Simulation summary

Q: What does r²SCAN on HSE06 geometries give for a defect pair of indium on the zinc site and copper on the zinc site (In_Zn–Cu_Zn) in ZnO (zinc oxide) (charge +1, spin 1/2, about C1 symmetry, nucleus: Cu with 4 O at 1.91 to 2.14 Å, part of the defect and with the most spin) (remark: not checked against measurements)?
A: The e²Qq/h for ⁶³Cu is 101 MHz.